## Zn$_2$Pt$_2$Ti (Cmmm)
r2SCAN results
abs(C$_Q$) for Zn: 7.86 MHz
position of the highest-frequency peak in the zinc NQR spectrum: 2.26 MHz

## InZnTi$_4$C$_2$ (P$\bar{6}$m2)
r2SCAN results
imaginary dielectric function ε$_2$ (interband only) at 0.5 eV: 31
imaginary dielectric function ε$_2$ (interband only) at 0.75 eV: 34
imaginary dielectric function ε$_2$ (interband only) at 1 eV: 24
imaginary dielectric function ε$_2$ (interband only) at 1.25 eV: 21
imaginary dielectric function ε$_2$ (interband only) at 1.5 eV: 20
imaginary dielectric function ε$_2$ (interband only) at 2 eV: 16

## monoclinic K$_3$CoC$_6$N$_6$
r2SCAN results
mean Bader charge on potassium atoms: 0.89 e
mean Bader charge on cobalt atoms: 1.01 e
mean Bader charge on carbon atoms: 0.86 e
mean Bader charge on nitrogen atoms: -1.47 e

## IrNa$_3$O$_4$ (Cmmm)
r2SCAN shifted to the HSE06 gap results
zero-frequency electronic refractive index: 2.17
high-frequency dielectric constant: 4.71
refractive index at a wavelength of 589 nm: 2.37
static electronic birefringence: 0.534
birefringence Δn at 589 nm: 0.754
photon energy at which the direct absorption coefficient reaches 1 μm⁻¹: 2.47 eV

## Ba2NiTe2F2 (P-4m2)
r2SCAN results
abs(C$_Q$) for Ni: 17.4 MHz
position of the highest-frequency peak in the nickel NQR spectrum: 8.70 MHz
electric field gradient V$_{zz}$ at Te: -18.2 ×10²¹ V/m²
electric field gradient asymmetry η at the tellurium nucleus: 0.74

## Zr$_7$K$_2$Cl$_{18}$ (P$\bar{1}$)
HSE06 results
computed band gap: 1.09 eV

## Sr2Zn5Si (Cmcm)
r2SCAN results
unscreened plasma frequency: 3.18 eV
v$_F$,rms: 3.70 ×10⁵ m/s
ρλ: 20.1 ×10⁻¹⁶ Ω m²
minimum plasma frequency: 2.76 eV
largest principal plasma frequency: 3.69 eV
best-axis ρλ: 15.9 ×10⁻¹⁶ Ω m²

## C$_3$H$_{12}$N$_{12}$O$_2$ (P$\bar{1}$)
r2SCAN+rVV10 results
electron mass 12° off the c-axis: 3.3 m₀
m$_e$* at 20° from the (100) plane normal: 11 m₀
effective electron mass at 3° to the b* axis: 32 m₀

## Ni$_2$LiP$_3$O$_{10}$ (P2$_1$/m)
r2SCAN+U results
electron effective mass for density of states calculations: 34 m₀
effective density of states in the conduction band at 300 K: 4.9e+21 per cm³
ΔE to next CB (same spin): 0.01 eV
hole effective mass m$_h$*: 4.3 m₀
effective hole mass for density of states calculations: 4.4 m₀
hole effective density of states (Nv) at 300 K: 2.3e+20 per cm³

## Ca2Ni15Zn2 (R-3m)
r2SCAN results
density of electronic states at ε$_F$: 0.99 per eV per atom

## W$_{13}$Nb$_3$ (Amm2)
r2SCAN results
imaginary dielectric function ε$_2$ (interband only) at 0.5 eV: 30
imaginary dielectric function ε$_2$ (interband only) at 0.75 eV: 21
imaginary dielectric function ε$_2$ (interband only) at 1 eV: 28
imaginary dielectric function ε$_2$ (interband only) at 1.25 eV: 32
imaginary dielectric function ε$_2$ (interband only) at 1.5 eV: 30
imaginary dielectric function ε$_2$ (interband only) at 2 eV: 24

## Rb3Cu2CdCl9 (P-3m1)
r2SCAN+rVV10 results
shortest Cu–Cl bond length: 2.41 Å
shortest Cd–Cl bond length: 2.58 Å
shortest Rb–Cl bond length: 3.46 Å